Formula; System; Method; Remark; Log10 of the rate constant of the reaction from the adsorbed state in s⁻¹ (250 °C)
amorphous HfO2 with 6.7 OH/nm²; "reaction Hf(NMe2)4 → HfC8H24N4(H)* (in which the surface's O-H bond parts, with what it took from the surface in brackets; Hf(NMe2)4 = tetrakis(dimethylamido)hafnium) at a full inhibitor layer of HCOOH (bound by HCOOH + OH* → CHO2* + H2O; 6.7 per nm²), less one molecule per cell,, 1.19 nm² periodic slab, gas held at 10 Pa"; transition-state theory on rev-vdW-DF2//r2SCAN+rVV10; "not checked against measurements; an unconfirmed saddle; one patch of a glass that a learned potential made; with estimated vibrations"; 4.9
bare Cu(111); "reaction [C2H3O2]* + HfCp(OMe)3 → OMe* + [C2H3O2]Hf(C5H5)(OMe)2* (HfCp(OMe)3 = (cyclopentadienyl)trimethoxohafnium) at a full inhibitor layer of acetic acid (bound by AcOH → C2H3O2* + ½ H2; 6.7 per nm²), 1.48 nm² cell, gas at 10 Pa"; transition-state theory on rev-vdW-DF2//r2SCAN+rVV10; "not checked against measurements; a higher saddle may lie on the way; a surface atom is drawn up, over an unknown barrier; from a constrained structure, not a true saddle; with estimated vibrations"; -10.1
methylated amorphous SiO2 (a model of SiOCH), with 2.8 Si-CH3 and 1.4 OH per nm²; "reaction O-[C3H9Si]* + AlH3(NMe3) → O-AlH2(NMe3)* + [C3H9Si]H (AlH3(NMe3) = trihydrido(trimethylamine)aluminium) at a full inhibitor layer of (dimethylamino)trimethylsilane (bound by SiMe3(NMe2) + H* → SiC3H9* + C2H7N; 0.7 per nm²), 1.45 nm² cell, gas at 10 Pa"; transition-state theory on HSE06-D3(BJ)//r2SCAN+rVV10; "not checked against measurements; an unconfirmed saddle; one patch of a glass that a learned potential made; the slab may have a lower form; with estimated vibrations"; 2.0